{"formula": "amorphous-phase InGaZnO4", "case": "metal with a share of the trapped electrons at an O vacancy (charge 0)", "xc": "HSE06 on r²SCAN geometries", "remark": "such values missed their lab check, which had only other elements; a learned potential made the glass; some sites may ionize in a larger cell; some sites include a lasting rearrangement of the glass", "mean magnitude of the ¹¹⁵In quadrupolar coupling constant C_Q over the 8 sites coordinated by 5 O [MHz]": 219}
{"formula": "am-SiO2 with a surface OH concentration of 4.1 per nm²", "case": "C atom (in a molecule with no bond to the surface; bonded to 3 H and C) of intact adsorbed Si(nPr)(OMe)3, areal coverage of 0.69 per square nanometer", "xc": "r²SCAN ΔSCF on r²SCAN+rVV10 geometries", "remark": "not checked against measurements; one small patch, and a learned potential made the glass; the surface is metastable, as it has a lower form", "core-level C 1s binding-energy shift (relative to C bonded to 3 H and C in gaseous Si(nPr)(OMe)3) [eV]": -0.96, "initial-state part of the C 1s shift (relative to C bonded to 3 H and C in gaseous Si(nPr)(OMe)3) [eV]": 0.00, "final-state (screening) part of the C 1s shift (relative to C bonded to 3 H and C in gaseous Si(nPr)(OMe)3) [eV]": -0.96}